Simulation summary

PH3 on the Si(100)-(2×1):Cl surface, one Cl on every dimer atom (associative (non-dissociative) adsorption at 0.85 nm⁻²) was studied in RPA@PBEsol//r2SCAN+rVV10 (remark: not checked against measurements), where its adsorption energy (negative if bound) equals -0.12 eV.
SiMe3(NMe2) adsorbed on α-cristobalite SiO2(101) with 4.9 single silanols per nm² (associative (non-dissociative) adsorption at 0.61 nm⁻²) was studied in HSE06-D3//r2SCAN+rVV10 (remark: the same calculation in r2SCAN+rVV10 missed its lab check), where its adsorption energy (negative if bound) equals -1.05 eV.
Within RPA@PBEsol//r2SCAN+rVV10, adsorbed CH4 on hydroxylated alpha-Al2O3(0001), 15.3 bridging OH/nm² (associative (non-dissociative) adsorption at 0.73 nm⁻²) (remark: not checked against measurements) is found to have an adsorption energy (negative if bound) of -0.10 eV.
the cyclo-C(CH2CH3)CH2CH2CH2CH adsorption structure on Mo(110) was studied in r2SCAN+rVV10//rev-vdW-DF2 (remark: the same calculation in rev-vdW-DF2 missed its lab check), where its adsorption energy (negative if bound) equals -1.97 eV and its formation energy (against CH4(g) and H2(g)) equals 4.69 eV.
Within RPA@PBEsol//r2SCAN+rVV10, SiMe3(NMe2) adsorbed on amorphous HfO2 with 6.7 OH per nm² (associative (non-dissociative) adsorption at 0.84 nm⁻²) (remark: not checked against measurements; one small patch, and a learned potential made the glass) is found to have an adsorption energy (negative if bound) of -0.89 eV.